Calculated properties

P-4m2 phase of Si<sub>3</sub>Ge with gallium substituted for 2.08% of its germanium atoms (2.5×10²⁰ dopants per cm³), ordered alloy supercell, periodic charge-neutral doping, pristine r2SCAN lattice constants, SOC not included / TASK on r²SCAN geometries (remark: not checked against measurements) / shift of the valence band edge on doping (aligned at the host's cores) 0.062 eV / spectral weight kept by the valence band edge 94 % / share of the valence band edge on Ga 2.6 % / shift of the conduction band edge on doping (aligned at the host's cores) 0.025 eV / spectral weight kept by the conduction band edge 99 % / share of the conduction band edge on Ga 0.6 %
phosphorus-doped SiGe (F-43m) with a dopant concentration of 2.2×10²⁰ atoms/cm³ (0.926% of the silicon replaced), ordered alloy supercell, periodic charge-neutral doping, pristine r2SCAN lattice constants, SOC not included / LAK on r²SCAN geometries (remark: not checked against measurements) / shift of the valence band edge on doping (aligned at the host's cores) -0.017 eV / spectral weight kept by the valence band edge 99 % / share of the valence band edge on P 0.4 % / shift of the conduction band edge on doping (aligned at the host's cores) -0.025 eV / spectral weight kept by the conduction band edge 98 % / share of the conduction band edge on P 1.8 %
silicon-doped InAs (F-43m) with a dopant concentration of 6.6×10²⁰ atoms/cm³ (3.7% of the arsenic replaced), ordered neutral dopants, r2SCAN+rVV10 lattice parameters of the pristine host, spin-orbit coupling neglected / LAK on r²SCAN geometries (remark: not checked against measurements) / shift of the valence band edge on doping (aligned at the host's cores) 0.122 eV / spectral weight kept by the valence band edge 92 % / share of the valence band edge on Si 5.9 % / shift of the conduction band edge on doping (aligned at the host's cores) 0.100 eV / spectral weight kept by the conduction band edge 98 % / share of the conduction band edge on Si 1.1 %
P42/mnm phase of SnO<sub>2</sub> containing 1.1×10²¹ selenium atoms per cm³ in place of 2.08% of its oxygen atoms, periodic array of neutral dopants, at the undoped r2SCAN lattice, site symmetry m, no spin-orbit coupling / LAK on r²SCAN geometries (remark: not checked against measurements; another form is close in energy, and other methods may prefer it) / shift of the valence band edge on doping (aligned at the host's cores) -0.085 eV / spectral weight kept by the valence band edge 84 % / share of the valence band edge on Se 1.8 % / shift of the conduction band edge on doping (aligned at the host's cores) 0.121 eV / spectral weight kept by the conduction band edge 96 % / share of the conduction band edge on Se 1.9 %
monoclinic β-Ga<sub>2</sub>O<sub>3</sub> (C2/m) with 1.67% of the Ga atoms replaced by Al (6.3×10²⁰ cm⁻³), neutral dopant in a periodic supercell, site coordinated by 6 O, undoped r2SCAN lattice parameters, C<sub>s</sub> site symmetry, without SOC / r²SCAN (remark: not checked against measurements; another form is close in energy, and other methods may prefer it) / shift of the valence band edge on doping (aligned at the host's cores) 0.006 eV / spectral weight kept by the valence band edge 100 % / share of the valence band edge on Al 0.0 % / shift of the conduction band edge on doping (aligned at the host's cores) 0.016 eV / spectral weight kept by the conduction band edge 100 % / share of the conduction band edge on Al 0.4 %
4H-SiC:Ga (P63mc, [Ga] = 1.3×10²¹ cm⁻³, 2.78% of Si sites), r2SCAN cell dimensions of the dopant-free crystal, periodic neutral dopants, h site 4-fold coordinated by C, local point group 3m, spin-orbit effects excluded / LAK on r²SCAN geometries (remark: not checked against measurements; another form is close in energy, and other methods may prefer it) / shift of the valence band edge on doping (aligned at the host's cores) 0.171 eV / spectral weight kept by the valence band edge 78 % / share of the valence band edge on Ga 6.0 % / shift of the conduction band edge on doping (aligned at the host's cores) 0.092 eV / spectral weight kept by the conduction band edge 98 % / share of the conduction band edge on Ga 0.9 %
rhombohedral InGaZnO<sub>4</sub> (R3m) with Lu substituting for 11.1% of the In (1.4×10²¹ dopants per cm³), Ga and Zn ordered into separate layers, periodic impurities in the neutral charge state, lattice vectors from r2SCAN before doping, SOC off / TASK on r²SCAN geometries (remark: not checked against measurements) / shift of the valence band edge on doping (aligned at the host's cores) -0.007 eV / spectral weight kept by the valence band edge 99 % / share of the valence band edge on Lu 0.1 % / shift of the conduction band edge on doping (aligned at the host's cores) 0.124 eV / spectral weight kept by the conduction band edge 98 % / share of the conduction band edge on Lu 1.1 %
P63mc ZnO containing 1.2×10²¹ cm⁻³ of La_Zn substitutional defects (2.78% of Zn sites), regularly spaced neutral dopants, constrained to the pristine r2SCAN cell, no SO coupling / TASK on r²SCAN geometries (remark: not checked against measurements) / shift of the valence band edge on doping (aligned at the host's cores) 0.000 eV / spectral weight kept by the valence band edge 89 % / share of the valence band edge on La 0.1 % / shift of the conduction band edge on doping (aligned at the host's cores) 0.009 eV / spectral weight kept by the conduction band edge 94 % / share of the conduction band edge on La 1.3 %
SnO2 (P42/mnm) with Nb on 2.08% of the Sn sites (5.7×10²⁰ cm⁻³), periodic array of neutral dopants, at the undoped r2SCAN lattice, no spin-orbit coupling / TASK on r²SCAN geometries (remark: not checked against measurements; dopant states pin the Fermi level, so the carrier count is an estimate) / shift of the valence band edge on doping (aligned at the host's cores) -0.019 eV / spectral weight kept by the valence band edge 99 % / share of the valence band edge on Nb 0.0 % / shift of the conduction band edge on doping (aligned at the host's cores) 0.044 eV / spectral weight kept by the conduction band edge 97 % / share of the conduction band edge on Nb 0.5 %
heavily W-doped In<sub>2</sub>O<sub>3</sub> (Ia-3) with 3.12% substitution on the In sublattice (9.5×10²⁰ cm⁻³), neutral dopants periodically arranged on sites of symmetry 2 with 6-fold oxygen coordination, undoped lattice constants from r2SCAN, SOC omitted / LAK on r²SCAN geometries (remark: not checked against measurements; another form is close in energy, and other methods may prefer it) / shift of the valence band edge on doping (aligned at the host's cores) -0.052 eV / spectral weight kept by the valence band edge 91 % / share of the valence band edge on W 0.0 % / spin splitting of the valence band edge (minority minus majority) 0.015 eV / shift of the conduction band edge on doping (aligned at the host's cores) 0.018 eV / spectral weight kept by the conduction band edge 98 %
Bi-doped Si (Fd-3m, 7.7×10²⁰ cm⁻³, 1.56 at.% substitutional Bi), regularly spaced neutral dopants, constrained to the pristine r2SCAN cell, no SO coupling / TASK on r²SCAN geometries (remark: not checked against measurements) / shift of the valence band edge on doping (aligned at the host's cores) -0.025 eV / spectral weight kept by the valence band edge 99 % / share of the valence band edge on Bi 3.4 % / shift of the conduction band edge on doping (aligned at the host's cores) -0.114 eV / spectral weight kept by the conduction band edge 82 % / share of the conduction band edge on Bi 6.7 %
heavily antimony-doped silicon (Fd-3m, 3.12% of sites substituted, 1.5×10²¹ cm⁻³), regularly spaced neutral dopants, constrained to the pristine r2SCAN cell, no SO coupling / TASK on r²SCAN geometries (remark: not checked against measurements) / shift of the valence band edge on doping (aligned at the host's cores) -0.083 eV / spectral weight kept by the valence band edge 99 % / share of the valence band edge on Sb 6.3 % / shift of the conduction band edge on doping (aligned at the host's cores) -0.143 eV / spectral weight kept by the conduction band edge 95 % / share of the conduction band edge on Sb 9.3 %